* pristine monoclinic HfO2(001), surface Hf atom (bonded to 4 O, and to C of the adsorbate; 0.9 Å below the adsorbate-free surface's top heavy atom) beside intact adsorbed SiMe3(NHSiMe3), adsorption density 0.95 nm⁻²: HSE06 ΔSCF on r2SCAN+rVV10 geometries (remark: its lab check passed, but had no case like this; the surface is metastable, as it has a lower form; its calibration, in a metal, may not carry over; at best metastable, as a reacted form is lower; a bond of the surface opens; less sure for a transition metal in a compound) Hf 4f7/2 core-level binding energy (CLBE, from the surface's pre-adsorption vacuum level, aligned to one measured peak) 22.37 eV